2H-stacked WSe₂ (P63/mmc) in which niobium substitutes for 2% of the tungsten atoms (impurity density 3.2×10²⁰ cm⁻³) (neutral dopants periodically arranged in the layered bulk, cell fixed to the undoped r2SCAN+rVV10 one, spin-orbit interaction omitted) was studied in r2SCAN on r2SCAN+rVV10 geometries (remark: not checked against measurements), where its energy of the conduction valley at 0.25 of the way from K to H relative to the band edge (undoped host) equals 0.255 eV, its change on doping in the energy of the conduction valley at 0.25 of the way from K to H relative to the band edge equals 0.000 eV, its depth of the valence valley at K below the valence band edge (undoped host) equals 0.225 eV and its change on doping in the depth of the valence valley at K below the valence band edge equals -0.023 eV. 2H-stacked WS₂ (P63/mmc) in which niobium substitutes for 2% of the tungsten atoms (impurity density 3.7×10²⁰ cm⁻³) (neutral dopants periodically arranged in the layered bulk, cell fixed to the undoped r2SCAN+rVV10 one, spin-orbit interaction omitted) was studied in r2SCAN on r2SCAN+rVV10 geometries (remark: not checked against measurements), where its energy of the conduction valley at 0.25 of the way from K to H relative to the band edge (undoped host) equals 0.169 eV and its change on doping in the energy of the conduction valley at 0.25 of the way from K to H relative to the band edge equals 0.008 eV. Within r2SCAN on r2SCAN+rVV10 geometries, 2H-phase WSe₂ (P63/mmc) with 12.5% substitution of Nb for W (dopant density 2.0×10²¹ cm⁻³) (neutral dopants periodically arranged in the layered bulk, cell fixed to the undoped r2SCAN+rVV10 one, spin-orbit interaction omitted) (remark: not checked against measurements) is found to have an energy of the conduction valley at 0.25 of the way from K to H relative to the band edge (undoped host) of 0.255 eV, a change on doping in the energy of the conduction valley at 0.25 of the way from K to H relative to the band edge of 0.053 eV, a depth of the valence valley at K below the valence band edge (undoped host) of 0.225 eV and a change on doping in the depth of the valence valley at K below the valence band edge of 0.048 eV. 2H-stacked WS₂ (P63/mmc) in which arsenic substitutes for 2.08% of the sulfur atoms (impurity density 7.7×10²⁰ cm⁻³) (neutral dopants periodically arranged in the layered bulk, cell fixed to the undoped r2SCAN+rVV10 one, spin-orbit interaction omitted) was studied in TASK on r2SCAN+rVV10 geometries (remark: not checked against measurements), where its energy of the conduction valley at 0.25 of the way from K to H relative to the band edge (undoped host) equals 0.022 eV and its change on doping in the energy of the conduction valley at 0.25 of the way from K to H relative to the band edge equals 0.030 eV. 2H-phase WS₂ (P63/mmc) with 6.25% substitution of As for S (dopant density 2.3×10²¹ cm⁻³) (neutral dopants periodically arranged in the layered bulk, cell fixed to the undoped r2SCAN+rVV10 one, spin-orbit interaction omitted) was studied in r2SCAN on r2SCAN+rVV10 geometries (remark: not checked against measurements), where its energy of the conduction valley at 0.25 of the way from K to H relative to the band edge (undoped host) equals 0.168 eV. Within r2SCAN on r2SCAN+rVV10 geometries, 2H-MoSe2 (P63/mmc) with P on 2.08% of the Se sites (6.7×10²⁰ cm⁻³) (bulk layered crystal, periodic array of neutral dopants, at the undoped r2SCAN+rVV10 lattice, no spin-orbit coupling) (remark: not checked against measurements) is found to have an energy of the conduction valley at 0.25 of the way from K to H relative to the band edge (undoped host) of 0.179 eV, a change on doping in the energy of the conduction valley at 0.25 of the way from K to H relative to the band edge of -0.024 eV, a depth of the valence valley at K below the valence band edge (undoped host) of 0.323 eV and a change on doping in the depth of the valence valley at K below the valence band edge of 0.057 eV. 2H-phase MoSe₂ (P63/mmc) with 6.25% substitution of N for Se (dopant density 2.0×10²¹ cm⁻³) (neutral dopants periodically arranged in the layered bulk, cell fixed to the undoped r2SCAN+rVV10 one, spin-orbit interaction omitted) was studied in LAK on r2SCAN+rVV10 geometries (remark: not checked against measurements; its carriers are neither clearly free nor bound), where its energy of the conduction valley at 0.25 of the way from K to H relative to the band edge (undoped host) equals 0.172 eV, its change on doping in the energy of the conduction valley at 0.25 of the way from K to H relative to the band edge equals -0.300 eV and its depth of the valence valley at K below the valence band edge (undoped host) equals 0.313 eV. Within TASK on r2SCAN+rVV10 geometries, 2H-stacked WS₂ (P63/mmc) in which tantalum substitutes for 2% of the tungsten atoms (impurity density 3.7×10²⁰ cm⁻³) (neutral dopants periodically arranged in the layered bulk, cell fixed to the undoped r2SCAN+rVV10 one, spin-orbit interaction omitted) (remark: not checked against measurements) is found to have an energy of the conduction valley at 0.25 of the way from K to H relative to the band edge (undoped host) of 0.022 eV and a change on doping in the energy of the conduction valley at 0.25 of the way from K to H relative to the band edge of 0.011 eV.